r²SCAN+rVV10//rev-vdW-DF2 gives the reaction HCOOH* → HCO* + OH* on Rh(111) precovered with 9.9 F per nm² (1.01 nm² cell) (remark: the same calculation in rev-vdW-DF2 missed its lab check on clean surfaces' barriers; the layer rearranges into a higher form than its reference, and a lower one may exist; the slab's lower magnetic state isn't used) an activation energy from the adsorbed reactant of 1.93 eV, a reverse activation energy relative to the separately adsorbed products of 0.98 eV and a saddle-point energy with respect to the gaseous reactant of 0.26 eV.